At the HSE06 with spin-orbit coupling level, tetragonal ZnHgSiTe<sub>4</sub> [I-4] shows a calculated band gap E<sub>g</sub> of 1.1 eV.

According to GW (G₀W₀@r2SCAN), double perovskite MgBa<sub>2</sub>TeO<sub>6</sub> has a calculated band gap E<sub>g</sub> of 4.7 eV.

Experimentally, TiBaS3 (hexagonal, P63cm) has a band gap of 0.3 eV (approximate value). According to HSE06 hybrid DFT, orthorhombic TiBaS<sub>3</sub> [Cmc2<sub>1</sub>] has a calculated band gap E<sub>g</sub> of 0.7 eV.

According to HSE06 hybrid DFT, tetragonal CuAg<sub>4</sub>I<sub>4</sub>Br [I-4] has a calculated band gap E<sub>g</sub> of 2.4 eV.

At the r2SCAN+rVV10 level, trigonal Sb<sub>3</sub>Te [P-3m1] (without spin polarization) shows a calculated band gap E<sub>g</sub> of 0.0 eV.

According to HSE06 hybrid DFT, cubic AgLi<sub>2</sub>Sb [F-43m] has a calculated band gap E<sub>g</sub> of 0.8 eV.

According to HSE06 hybrid DFT, orthorhombic CuCs<sub>3</sub>Ge<sub>4</sub> [Cmcm] has a calculated band gap E<sub>g</sub> of 0.6 eV.

According to HSE06 hybrid DFT, BiBrCl2 [Cmcm] has a calculated band gap E<sub>g</sub> of 2.5 eV.